DFT results

Calculations on ordered GaP0.2As0.8 (I-4, No. 82) with MACE-MPA-0 (machine-learned potential) yield a lowest optical phonon frequency at Γ (imaginary shown as negative) of 88.13 cm^-1.
Calculations on Sc2PSe (C2/m, No. 12) with LDA yield an average volume per atom of 18.3 A^3/atom.
With OFR2, we obtain for Hg3Mg4O7 (I4/mmm, No. 139) a DOS within ~0.4 eV of E_F of 0.083 states/eV per atom.
Calculations on Ga3PAs2 (I-4m2, No. 119) (biaxially strained by +2.4% in the (001) plane, cell otherwise fixed) with vdW-DF-cx yield an energy relative to the unstrained structure of 12.55 meV atom⁻¹ and an average in-plane stress (tensile positive) of 3.502 GPa.